First-principles data

We ran rev-vdW-DF2 on a 180°-twisted SnS2 bilayer with AbC AcB stacking (stacking written from the bottom layer up, anion sites capitalized, field D/ε0 applied normal to the layers, positive toward the top, no relaxation in the field) (remark: not checked against measurements) and found that its out-of-plane electronic polarizability per area over ε0 (slope of the potential step against the field) is 9.84 Å.
When 4L-MoS2 in the AbA-BcB-AbA-BcB configuration (stacking written from the bottom layer up, anion sites capitalized, field D/ε0 applied normal to the layers, positive toward the top, no relaxation in the field) is calculated with r²SCAN+rVV10 (remark: not checked against measurements), the out-of-plane electronic polarizability per area over ε0 (slope of the potential step against the field) is 20.56 Å.
When a 3-layer stack of BN in Ab Bc Ca stacking (stacking written from the bottom layer up, anion sites capitalized, field D/ε0 applied normal to the layers, positive toward the top, no relaxation in the field) is calculated with HSE06 on r²SCAN+rVV10 geometries (remark: not checked against measurements), the out-of-plane electronic polarizability per area over ε0 (slope of the potential step against the field) is 6.05 Å.
When a 3-layer stack of H-MoTe2 in AbA CaC AbA stacking (sites lettered from the bottom, anions in capitals, in an applied vertical field D/ε0, positive upward, atoms held fixed) is calculated with HSE06 on r²SCAN+rVV10 geometries (remark: not checked against measurements), the out-of-plane electronic polarizability per area over ε0 (slope of the potential step against the field) is 18.73 Å.